Calculated properties

| compound | space group | functional | result |
|---|---|---|---|
| SnCs<sub>2</sub>Cl<sub>4</sub> | I4/mmm, no. 139 | HSEsol | formation energy -1.69 eV/atom |
| NdHg | Pm-3m | r2SCAN meta-GGA | bulk modulus 62 GPa |